Calculated properties

Calculations on Pt_Si in diamond cubic Si (space group Fd-3m) (charge -1, spin 1/2, about C1 symmetry, nucleus: Si with 1 Pt at 2.34 Å and 3 Si at 2.34 to 2.38 Å, 2.34 Å from the atom with the most spin) with HSE (remark: not the lowest state that a search found; the ground state is unsure; rough, as it's sensitive to the k-mesh; the isotropic part lacks core polarization) yield an A_iso(²⁹Si) of -126 MHz and a ²⁹Si anisotropic hyperfine parameter b (with A∥ = a + 2b) of -18.9 MHz.